{"formula": "Sr4Zn4Ge19", "sg": "I-43m", "case": "(310) surface", "xc": "r²SCAN", "surface energy [J/m²]": 0.8}
{"formula": "magnesium aluminum oxide spinel(110)", "sg": "Fd-3m", "measured": "MgAl2O4 (spinel, Fd-3m): mean surface energy = 1.8 J/m² (surface enthalpy, average over faces, derived indirectly, oxide melt solution calorimetry)", "xc": "r²SCAN", "surface energy [J/m²]": 2.1}
{"formula": "LiTa3Os4", "sg": "R-3m", "case": "(11-20) surface", "xc": "r²SCAN", "surface energy [J/m²]": 3.1}
{"formula": "hR24-tungsten triboride(11-23)", "xc": "GGA-PBEsol", "surface energy [J/m²]": 3.2}
{"formula": "In2MgSiP4(010)", "sg": "Pc", "xc": "r2SCAN+rVV10", "surface energy [J/m²]": 0.8}
{"formula": "Pd6LaLiB(102)", "sg": "P42/mmc", "xc": "r²SCAN", "surface energy [J/m²]": 1.4}
{"formula": "Zr4BN", "sg": "P4122", "case": "(110) surface", "xc": "r²SCAN", "surface energy [J/m²]": 1.8}
{"formula": "AlHgPd2(001)", "sg": "P4/mmm", "xc": "r²SCAN", "surface energy [J/m²]": 0.9}
{"formula": "Cu3Zr2(105)", "sg": "I4/mmm", "xc": "r²SCAN", "surface energy [J/m²]": 1.8}
{"formula": "dizirconium silicide(103)", "sg": "I4/mcm", "xc": "r2SCAN+rVV10", "surface energy [J/m²]": 2.5}
{"formula": "CsRbGdLuO4", "sg": "P2/m", "case": "(110) surface", "xc": "r2SCAN+rVV10", "surface energy [J/m²]": 0.8}
{"formula": "Mg2CdP2", "sg": "I-42d", "case": "(110) surface", "xc": "r²SCAN", "surface energy [J/m²]": 0.7}
{"formula": "half-Heusler SnPtMg(211)", "xc": "r²SCAN", "surface energy [J/m²]": 1.2}
{"formula": "Re2MgN4(100)", "sg": "Pbcn", "xc": "r²SCAN", "remark": "may be polar", "surface energy [J/m²]": 2.5}
{"formula": "TiSr2GeO6(100)", "sg": "P4/mmm", "xc": "r²SCAN", "surface energy [J/m²]": 1.2}
{"formula": "GaCu3Mg2(10-17)", "sg": "R-3m", "xc": "r²SCAN", "surface energy [J/m²]": 1.4}